First-principles data

| Formula | Case | Method | Remark | Ionisation energy [eV] |
|---|---|---|---|---|
| cadmium fluoride | 2D slab, bilayer, parallel stacking, F above subsurface F | DFT-LDA | - | 9.2 |
| BiSbSe2Te | sheet, two layers, turned 180°, Se over Se | PBE0@PBE | doubtful | 6.0 |
| molybdenum ditelluride | 2D slab, bilayer, 0° twist, Te at the hollow site | HSE06@PBE | doubtful | 4.9 |
| Hf1 Se1 Te1 | 2D slab, bilayer, parallel stacking, Te over Te | vdW-DF2 | doubtful | 5.3 |